Within transition-state theory with Eckart tunneling on PW6B95-D3(BJ)//ωB97X-D3(BJ), the protolytic elimination of HF from Nb(CH3O)F4 + CH3OH to form Nb(CH3O)2F3 in the gas phase (remark: the same calculation in ωB97M-V missed its lab check on rates; overstated, as the saddle lies below the reactants) is found to have a log10 k at 100 °C (high-pressure limit, k in cm³ molecule⁻¹ s⁻¹) of -15.4, a log10 k at 200 °C (high-pressure limit, k in cm³ molecule⁻¹ s⁻¹) of -15.3, a log10 k at 300 °C (high-pressure limit, k in cm³ molecule⁻¹ s⁻¹) of -15.1 and a log10 k at 400 °C (high-pressure limit, k in cm³ molecule⁻¹ s⁻¹) of -15.0.
the gas-phase silylation Sc(Me-amd)Cp2 + Si2H6 → Sc(SiH3)Cp2 + SiH3N(C(CH3)(NCH3))(CH3) (Me-amd: N,N'-dimethylacetamidinate) was studied in transition-state theory with Eckart tunneling on PW6B95-D3(BJ)//ωB97X-D3(BJ) (remark: not checked against measurements; part of the path wasn't followed, so the barrier may be higher), where its log10 k at 100 °C (high-pressure limit, k in cm³ molecule⁻¹ s⁻¹) equals -27.3, its log10 k at 200 °C (high-pressure limit, k in cm³ molecule⁻¹ s⁻¹) equals -25.0, its log10 k at 300 °C (high-pressure limit, k in cm³ molecule⁻¹ s⁻¹) equals -23.6 and its log10 k at 400 °C (high-pressure limit, k in cm³ molecule⁻¹ s⁻¹) equals -22.6.